First-principles data

Compound	Space group	Case	Theory	Remark	Result	measured
rhombohedral ordered Sn0.25Ge0.75(11-20) surface	R3m, #160	6.3 Å film, hydrogen-capped	PBE	-	electron affinity χ 3.58 eV	-
β-Si3N4(0001) surface	-	4.4 Å film	vdW-DF	-	ionization energy 5.89 eV	-
triclinic ordered Sb2Se1.5Te1.5	P-1, #2	neutral vacancy on the antimony sublattice (V_Sb) (site 2 of 2), 30-atom cell, from the pure elements	optB86b-vdW	doubtful: it includes the strain energy of another functional's geometry	formation energy 1.42 eV	-
hexagonal Ir1 Mn3	P63/mmc, #194	-	PBE	-	a-axis lattice constant 5.167 Å; unit-cell parameter c 4.041 Å; calculated density 12.69 g cm⁻³; mean NN distance 2.460 Å; smallest interatomic separation 2.425 Å	Ir1 Mn3 (L12 (AuCu3 type), Pm-3m): density 11070 kg/m³